Calculated properties

With r2SCAN ΔSCF on r2SCAN+rVV10 geometries, we obtain for a surface Hf atom (bonded to 6 O, and to O of the adsorbate; 1.0 Å below the adsorbate-free surface's top heavy atom) beside the adsorbed product of the step O-Hf(C5H5)(NMe2)2* + H2O → O-Hf(C5H5)(NMe2)(OH)* + HNMe2 (earlier: HfCp(NMe2)3 binds at O-H and loses NMe2 as HNMe2) on hydroxylated monoclinic HfO2(001) surface (7.6 bridging OH/nm²) (coverage 0.95 per nm²) (remark: its lab check passed, but had no case like this; the product may have lower forms; less sure for a transition metal in a compound) a XPS chemical shift of Hf 4f7/2 from the substrate component of 0.04 eV, an initial-state component of the Hf 4f7/2 binding energy shift with respect to the substrate line of -0.10 eV and a final-state contribution to the Hf 4f7/2 core-level shift relative to the substrate peak of 0.14 eV. Calculations on the reaction Rh(cod)(Cp)* → Rh(cyclo[CCHCHCHCH])(cod)* + H* on Rh(211) precovered with 11.2 H per nm² (1.78 nm² cell, cod: 1,5-cyclooctadiene) with harmonic transition-state theory on r2SCAN+rVV10//rev-vdW-DF2 (remark: the same calculation in rev-vdW-DF2 missed its lab check on clean surfaces' barriers; an adsorbate's ring lies on the surface, and has nearly left its metal; the slab's lower magnetic state isn't used; may be too fast, as any rise to the separated fragments isn't counted) yield a log10(kf/s⁻¹) at 200 °C of 3.0, a log10(kf/s⁻¹) at 300 °C of 4.7 and a log10(kf/s⁻¹) at 400 °C of 5.9. With r2SCAN on HSE06 geometries, we obtain for the Fe_Ga–N_i pair in wurtzite gallium mononitride in P63mc (charge +2, spin 2, about C1 symmetry, nucleus: Ga with 4 N at 1.93 to 1.97 Å, 3.19 Å from the atom with the most spin) (remark: may be spin-contaminated; the isotropic part lacks core polarization; in a test radical the isotropic part was over 25% off the all-electron value) an A_iso(⁶⁹Ga) of 9.84 MHz and a ⁶⁹Ga anisotropic hyperfine parameter b (A∥ = a + 2b) of 1.25 MHz. Calculations on W_In defect near the interface between amorphous HfO2 and the amorphous In3GaZn2O8 beneath it (0.7 Å into the amorphous In3GaZn2O8 from interface 2, at a site bonded to 6 O, Fermi level at the VBM of amorphous In3GaZn2O8, against bcc W and tetragonal In) with r2SCAN (remark: one site in one model; not converged with the cell's size; not checked against measurements) yield a formation energy of the +2 charge state of -3.22 eV.